Within ωB97M-V/SMD//B3LYP-D4, the third TS of OH⁻-induced Si–N bond scission in aqueous SiF3-NH2 (a molecular model of silicon nitride) (3 further explicit waters, etchant at 1 mol/L, associative path; at this point: H transfer) is found to have a Si–N(leaving group) Wiberg bond index of 0.56, an IAO net charge q(Si) of the central atom of 1.98 e and an IAO partial charge of the leaving nitrogen atom of -0.91 e. An O atom (of a hydroxyl; neighbours Ga at 1.91 Å (which has 5 O), In at 2.23 Å (6 O), Zn at 2.24 Å (6 O); H at 0.994 Å; 0.99 Å from the defect) at interstitial H (charge +1; as a hydroxyl; nearest metals Ga at 2.3 Å, Zn at 2.5 Å, In at 2.6 Å, In at 2.9 Å and Ga at 2.9 Å) in amorphous In-Ga-Zn oxide (In:Ga:Zn = 1:3:6) (1 eV broadening, energy scale calibrated to ZnO's measured peak) was studied in LAK with a full core hole on r2SCAN geometries (remark: such values missed their lab check; a learned potential made the glass), where its oxygen K-edge photoabsorption onset (defined by σ reaching 0.25 Mb) equals 533.77 eV, its O K-edge XAS intensity-weighted average energy (IWAE, 528–548 eV) equals 539.82 eV, its photon energy of the 1st of 2 absorption maxima at the oxygen K edge equals 537.2 eV and its photon energy of O K-edge absorption peak 2 of 2 equals 539.1 eV.